compound & space group & case & method & remark & result \\
\hline
MgAlO(PO4) & P21/c & at 300 K & r²SCAN & - & wavenumber below which modes carry 50% of the heat in a polycrystal with 100 nm grains 93 cm-1; wavenumber below which modes carry 90% of the heat in a polycrystal with 100 nm grains 253 cm-1 \\
C18H26K2N2O4S4 & P-1, triclinic & valence-band holes & HSE06 with spin–orbit coupling & The holes are so heavy that they may hop rather than move in bands, which the calculation assumes & maximum power factor per unit relaxation time (PF/τ) at 300 K 1.9 ×10¹⁰ W/(m K² s); maximum power factor per unit relaxation time (PF/τ) at 600 K 1.8 ×10¹⁰ W/(m K² s); maximum power factor per unit relaxation time (PF/τ) at 900 K 1.7 ×10¹⁰ W/(m K² s) \\